Calculated properties

Calculations on Sb2Te2S (R-3m) with r²SCAN+rVV10 yield a ΔE_f of -0.19 eV per atom. With DFT-r2SCAN, we obtain for O6PbTa2 (P63/mcm) a ΔE_f of -2.73 eV per atom. Calculations on Ca3PN (Pm-3m) with DFT-r2SCAN yield a ΔE_f of -1.22 eV per atom. With DFT-r2SCAN, we obtain for BaFeH7Na (P-421m) (treated as non-magnetic) a ΔE_f of -0.32 eV per atom. Calculations on CoO3Pt (Cmmm) with r²SCAN+U yield a ΔE_f of -0.92 eV per atom. Calculations on CdF5Ni (C2/c) with r²SCAN+U yield a ΔE_f of -2.12 eV per atom. Calculations on CsSrInSe3 (Cmcm) with r²SCAN+rVV10 yield a ΔE_f of -1.51 eV per atom. With r²SCAN+U+rVV10, we obtain for Ca4CoO5 (R-3m) a ΔE_f of -2.86 eV per atom.